{"compound": "bare Cu(111)", "system": "C atom (in C8H13Pt; bonded to 3 H and C) of the adsorbed product of the step Pt(MeCp)Me3 → Pt(MeCp)Me2* + Me*, coverage 1.14 per nm²", "method": "r2SCAN ΔSCF on r2SCAN+rVV10 geometries", "remark": "its lab check passed, but had no case like this; the product may have lower forms; the hole is probably overscreened in this small cell; a charge-transfer final state, so the main line may lie higher", "C 1s binding energy (referenced to the Fermi level, calibrated to one measured line) [eV]": 285.60}
{"compound": "supported Ti_4 on the bare CoSi₂(111) surface terminated by the Si-Co-Si trilayer", "system": "not reacted with the substrate", "method": "RPBE", "remark": "the same calculation in r2SCAN+rVV10 missed its lab check; the flat form isn't level", "energy of the heaped or upright form relative to the flat-lying form [eV]": 3.95}
{"compound": "amorphous SiO2 with 4.1 OH per nm²", "system": "band of the rock of CH3 bonded to C (mixed with the C-C stretch of CH3 bonded to C; 2 modes per cell) at the reacting site before the step O-H* + O-Ru(EtCp)* → (O)2Ru* + EtCpH (earlier: Ru(EtCp)(dmpd) binds at O-H and loses dmpd as Hdmpd; dmpd = 2,4-dimethylpentadienyl), 1.5 nm² cell", "method": "r2SCAN+rVV10", "remark": "one small patch, and a learned potential made the glass", "relative contribution of the named vibration to the band [%]": 34}
{"compound": "clean Si(111)-2×2 with adatoms", "system": "band of the Si-B stretch of BH3 bonded to Si (one mode per cell) at the reacting site after the step B2H6(g) → BH3* + BH3(g) (at an adatom and the nearest rest atom (bare Si and bare Si)), 1.5 nm² cell", "method": "rev-vdW-DF2", "remark": "not checked against measurements; the product may have lower forms", "infrared band strength per cell for out-of-plane polarisation [km/mol]": 2.3}